Simulation summary

Formula  System  Theory  Remark  Result
reaction TiF$_4$* + H* → TiF$_3$* + HF* on the Si/Ti-terminated Ti$_5$Si$_3$(0001) surface  -  harmonic transition-state theory on rev-vdW-DF2  this method missed its lab check on barriers; the program warned about an electronic state  log10 of the forward rate constant in s⁻¹ (200 °C, per site at unit coverages) -16.5; log10 of the forward rate constant in s⁻¹ (300 °C, per site at unit coverages) -11.3; log10 of the forward rate constant in s⁻¹ (400 °C, per site at unit coverages) -7.7; log10 of the backward rate constant in s⁻¹ (300 °C, per site at unit coverages) 7.0
reaction IrCp(CO)2* → IrCp(CO)* + CO* on Ir(211) precovered with 7.7 NH per nm²  surface cell area 1.82 nm²  harmonic transition-state theory on r2SCAN+rVV10//rev-vdW-DF2  the same calculation in rev-vdW-DF2 missed its lab check on clean surfaces' barriers; may be too fast, as any rise to the separated fragments isn't counted  log10 of the forward rate constant in s⁻¹ (200 °C) 10.4; log10 of the forward rate constant in s⁻¹ (300 °C) 10.8; log10 of the forward rate constant in s⁻¹ (400 °C) 11.2; log10 of the reaction probability per collision from the gas (300 °C, if the layer doesn't block it) 0.0
reaction Ni(CH2CHCH2)(Cp)* → Ni(CH2CHCH)(Cp)* + H* on Ni/Si-terminated NiSi(111) precovered with 1.9 (Cp) per nm²  surface cell area 1.54 nm²  harmonic transition-state theory on r2SCAN+rVV10//rev-vdW-DF2  the same calculation in rev-vdW-DF2 missed its lab check on clean surfaces' barriers; may be too fast, as any rise to the separated fragments isn't counted  log10 of the forward rate constant in s⁻¹ (200 °C) 5.5; log10 of the forward rate constant in s⁻¹ (300 °C) 6.8; log10 of the forward rate constant in s⁻¹ (400 °C) 7.7; log10 of the reaction probability per collision from the gas (300 °C, if the layer doesn't block it) 0.0
decomposition of adsorbed NiCl$_2$ to adsorbed NiCl and adsorbed Cl on silicon-terminated NiSi$_2$(111) with 15.6 preadsorbed silicon atoms per square nanometer  surface cell area 1.15 nm²  harmonic transition-state theory on rev-vdW-DF2  this method missed its lab check on clean surfaces' barriers; an adsorbed state may be short-lived; it may split as it lands  log10 of the forward rate constant in s⁻¹ (200 °C) 12.0; log10 of the forward rate constant in s⁻¹ (300 °C) 12.1; log10 of the forward rate constant in s⁻¹ (400 °C) 12.1
CH$_2$CHCH$_2$(ads) → CH$_2$CHCH(ads) + H(ads) on Si-terminated RhSi(011), MnP structure with axes b < a < c, at an Cl precoverage of 6.3 nm⁻²  surface cell area 1.58 nm²  harmonic transition-state theory on r2SCAN+rVV10//rev-vdW-DF2  the same calculation in rev-vdW-DF2 missed its lab check on clean surfaces' barriers; the barrier may be too low, as DFT didn't follow the whole path  log10 of the forward rate constant in s⁻¹ (200 °C) 4.1; log10 of the forward rate constant in s⁻¹ (300 °C) 5.7; log10 of the forward rate constant in s⁻¹ (400 °C) 6.9; log10 of the backward rate constant in s⁻¹ (300 °C, per site at unit coverages) 2.2
reaction Co(iPr-dad)* → Co(CH3CH(CH3)NCHCNCH(CH3)CH3)* + H* on Co/Si-terminated CoSi2(110)  iPr-dad: 1,4-diisopropyl-1,4-diazabutadiene  harmonic transition-state theory on optB88-vdW//rev-vdW-DF2  the same calculation in rev-vdW-DF2 missed its lab check on barriers; the barrier may be too low, as DFT didn't follow the whole path; the barrier may be far too high, as the path may not begin at the reactant's lowest pose  log10 of the forward rate constant in s⁻¹ (200 °C) 5.9; log10 of the forward rate constant in s⁻¹ (300 °C) 7.3; log10 of the forward rate constant in s⁻¹ (400 °C) 8.4; log10 of the backward rate constant in s⁻¹ (300 °C, per site at unit coverages) 7.8
dissociation of adsorbed Si$_2$H$_6$ into adsorbed SiH$_3$SiH$_2$ and H on the Cl-covered, Si-terminated TaSi$_2$(10$\bar{1}$2) surface (9.2 Cl nm⁻²)  surface cell area 1.53 nm²  harmonic transition-state theory on optB88-vdW//rev-vdW-DF2  the same calculation in rev-vdW-DF2 missed its lab check on clean surfaces' barriers; the surface itself rearranges; the layer rearranges into a lower form than its reference; it may split as it lands; the layer has a lower arrangement that the search missed; counts from the reactant's rearranged layer; the top may be too high, as its layer is in a higher form than the reactant's; may include a further rebuilding of the surface; the layer is metastable; no saddle was found on the path  log10 of the forward rate constant in s⁻¹ (200 °C) -9.1; log10 of the forward rate constant in s⁻¹ (300 °C) -5.7; log10 of the forward rate constant in s⁻¹ (400 °C) -3.3
Cl loss from adsorbed Al(CH$_3$)$_2$Cl to give Al(CH$_3$)$_2$* and Cl* on the Al/Rh termination of RhAl(110) after preadsorption of 7.9 CH$_3$/nm²  surface cell area 1.01 nm²  harmonic transition-state theory on rev-vdW-DF2  this method missed its lab check on clean surfaces' barriers; the saddle has no imaginary mode on a rigid slab; the layer rearranges into a higher form than its reference, and a lower one may exist; may be too fast, as any rise to the separated fragments isn't counted  log10 of the forward rate constant in s⁻¹ (200 °C) -15.2; log10 of the forward rate constant in s⁻¹ (300 °C) -10.7; log10 of the forward rate constant in s⁻¹ (400 °C) -7.6; log10 of the reaction probability per collision from the gas (300 °C, if the layer doesn't block it) -23.3
adsorbed Al(CH$_3$)$_2$Cl splitting into adsorbed Al(CH$_3$)Cl and adsorbed CH$_3$ on the Al-terminated (100) facet of RuAl, precovered with 1.9 PF$_3$ nm⁻²  surface cell area 1.07 nm²  harmonic transition-state theory on r2SCAN+rVV10//rev-vdW-DF2  the same calculation in rev-vdW-DF2 missed its lab check on clean surfaces' barriers; an adsorbed state may be short-lived; the surface itself rearranges; may be too fast, as any rise to the separated fragments isn't counted  log10 of the forward rate constant in s⁻¹ (200 °C) 4.7; log10 of the forward rate constant in s⁻¹ (300 °C) 6.3; log10 of the forward rate constant in s⁻¹ (400 °C) 7.4
the reaction Al(dmap)Cl* → AlCl* + dmap* on Al-terminated NiAl(100)  dmap: 1-dimethylamino-2-propoxide  harmonic transition-state theory on RPBE//rev-vdW-DF2  DFT didn't follow the whole path  log10 of the forward rate constant in s⁻¹ (200 °C) 6.2; log10 of the forward rate constant in s⁻¹ (300 °C) 7.4; log10 of the forward rate constant in s⁻¹ (400 °C) 8.2; log10 of the backward rate constant in s⁻¹ (300 °C, per site at unit coverages) 3.8
CH$_3$CH$_2$I* → CH$_3$CHI* + H* on Ru(0001) already carrying 5.9 × 10¹⁴ Cl adatoms/cm²  surface cell area 1.02 nm²  harmonic transition-state theory on rev-vdW-DF2  this method missed its lab check on clean surfaces' barriers; the barrier may be too high, as the path starts above the reactants' lowest state  log10 of the forward rate constant in s⁻¹ (200 °C) 3.8; log10 of the forward rate constant in s⁻¹ (300 °C) 5.3; log10 of the forward rate constant in s⁻¹ (400 °C) 6.3; log10 of the backward rate constant in s⁻¹ (300 °C, per site at unit coverages) 7.6
the reaction Hf(NH)Cl3* → Hf(NH)Cl2* + Cl* on Hf/N-terminated HfN(100)  -  harmonic transition-state theory on r2SCAN+rVV10//rev-vdW-DF2  the same calculation in rev-vdW-DF2 missed its lab check on barriers  log10 of the forward rate constant in s⁻¹ (200 °C) 2.9; log10 of the forward rate constant in s⁻¹ (300 °C) 4.7; log10 of the forward rate constant in s⁻¹ (400 °C) 5.9; log10 of the backward rate constant in s⁻¹ (300 °C, per site at unit coverages) 9.3
the reaction CH3C(O)2CHC(O)O* + O* → CH3C(O)2CC(O)O* + OH* on Rh(100)  -  harmonic transition-state theory on optB88-vdW//rev-vdW-DF2  the same calculation in rev-vdW-DF2 missed its lab check on barriers  log10 of the forward rate constant in s⁻¹ (200 °C, per site at unit coverages) -4.2; log10 of the forward rate constant in s⁻¹ (300 °C, per site at unit coverages) -1.2; log10 of the forward rate constant in s⁻¹ (400 °C, per site at unit coverages) 0.9; log10 of the backward rate constant in s⁻¹ (300 °C, per site at unit coverages) -0.4
reaction Ti(N(CH3)2)3(Cp)* → Ti(cyclo[CCHCHCHCH])(N(CH3)2)3* + H* on Si-terminated C54-TiSi2(111) precovered with 17.6 Ti per nm²  surface cell area 1.82 nm²  harmonic transition-state theory on rev-vdW-DF2  this method missed its lab check on clean surfaces' barriers; the program warned about an electronic state; an adsorbed state may be short-lived; may be too fast, as any rise to the separated fragments isn't counted  log10 of the forward rate constant in s⁻¹ (200 °C) 12.2; log10 of the forward rate constant in s⁻¹ (300 °C) 12.4; log10 of the forward rate constant in s⁻¹ (400 °C) 12.6
dissociation of adsorbed H$_2$ into 2 H adatoms on Mo(321) with CO preadsorbed at 9.0 nm⁻²  surface cell area 1.11 nm²  harmonic transition-state theory on r2SCAN+rVV10//rev-vdW-DF2  the same calculation in rev-vdW-DF2 missed its lab check on clean surfaces' barriers; the layer has a lower arrangement that the search missed; the search may have missed a lower arrangement of the layer  log10 of the forward rate constant in s⁻¹ (200 °C) 11.9; log10 of the forward rate constant in s⁻¹ (300 °C) 12.0; log10 of the forward rate constant in s⁻¹ (400 °C) 12.1; log10 of the reaction probability per collision from the gas (300 °C, if the layer doesn't block it) -0.9
transfer of one hydrogen atom from SiH$_4$* to the surface, leaving SiH$_3$*, on Co/Si-terminated CoSi(100) with Si preadsorbed at an areal density of 13.7 nm⁻²  surface cell area 1.17 nm²  harmonic transition-state theory on RPBE//rev-vdW-DF2  the reactant is unbound in this method, so this means little  log10 of the forward rate constant in s⁻¹ (200 °C) 2.4; log10 of the forward rate constant in s⁻¹ (300 °C) 3.9; log10 of the forward rate constant in s⁻¹ (400 °C) 5.0